N on O's site near the interface of amorphous HfO2 on amorphous InGaZn4O7, 0.5 Å into the amorphous InGaZn4O7 from interface 1 by TASK (remark: one site in one model; the glass itself may hold the carrier; the defect moves or rebonds away from this site; the same calculation in HSE06 missed its lab check) → transition level above valence band of amorphous InGaZn4O7 (+3/-1) 0.90 eV